Calculated properties

With r²SCAN, we obtain for GaFeZnO4 (space group #74) an atomic volume of 10.5 Å³/atom.
Calculations on InZr3C (space group #221) with r²SCAN yield an atomic volume of 19.1 Å³/atom.
Calculations on Cd3N2 (space group Ia-3) (no spin) with r²SCAN yield an atomic volume of 15.9 Å³/atom.
With r2SCAN+rVV10, we obtain for Hg2Mg2Te3Se (space group #5) an atomic volume of 32.2 Å³/atom.